DFT results

Compound & Symmetry & Case & Functional & Remark & Substitution energy [eV] \\
\hline
monoclinic SrCa$_2$Zn$_2$ & C2/m & point defect Ba$_\text{Sr}$, sublattice concentration 1/5 & r2SCAN & - & 0.07 \\
orthorhombic Ga$_6$PAs$_4$Sb & Pmm2 & point defect Te$_\text{As}$ (site 3 of 4), sublattice concentration 1/8 & LDA & doubtful: it includes the strain energy of another functional's geometry & 0.89 \\
tetragonal MgHg$_2$Zn$_2$Se$_5$ & I-4m2 & point defect Ca$_\text{Mg}$, sublattice concentration 1/5 & r2SCAN+D3(BJ)-ATM+SOC & doubtful: it includes the strain energy of another functional's geometry & -0.86 \\
YInO3 & P63cm & Bi substituting for In, 1 in 6 & LDA & doubtful: it includes the strain energy of another functional's geometry & 2.23 \\